Simulation summary

Crystal  Space group  Case  Theory  Remark  Result
HfSiO4  I41/amd  interstitial N  DFT (r2SCAN)  this charge state isn't settled  nearest-neighbour distance dNN of N (neighbour: O), charge +5 1.24 Å; nearest-neighbour distance dNN of N (neighbour: O), charge +4 1.23 Å; nearest-neighbour distance dNN of N (neighbour: O), charge +3 1.26 Å; nearest-neighbour distance dNN of N (neighbour: O), charge -1 1.51 Å; nearest-neighbour distance dNN of N (neighbour: Si), charge -3 1.81 Å
B-diniobium pentoxide  No. 15  N interstitial defect  DFT (r2SCAN)  this charge state isn't settled  nearest-neighbour distance dNN of N (neighbour: O), charge +3 1.25 Å; nearest-neighbour distance dNN of N (neighbour: O), charge 0 1.29 Å; nearest-neighbour distance dNN of N (neighbour: O), charge -1 1.32 Å; nearest-neighbour distance dNN of N (neighbour: Nb), charge -3 2.10 Å